diamond cubic elemental silicon in Fd-3m, No. 227, tellurium–boron complex (Te_Si–B_Si), charge state 0, Cs symmetry, close to C3v by PBEsol at r2SCAN's lattice -> mean bond length d_B–Si from the defect B to its 3 nearest Si atoms (64-atom host supercell, 1×1×1 k-mesh) 2.066 angstrom
zinc-blende Si0.5Ge0.5 in F-43m, No. 216, interstitial boron, ordered alloy, q = -1, point group Cs by r²SCAN (remark: the defect has a further local mode, which wasn't calculated; may depend on the cell's size and k-points) -> average distance between the defect B atom and 3 neighboring Si atoms 2.038 angstrom, net integrated spin magnetization 0 μB
4H-SiC in P63mc, B on C's site next to O on C's site, 4H polytype, charge +1, Cs symmetry by RPBE at r2SCAN's lattice -> average distance between the defect B atom and 3 neighboring Si atoms 1.889 angstrom, average distance between the defect O atom and 3 neighboring Si atoms 1.940 angstrom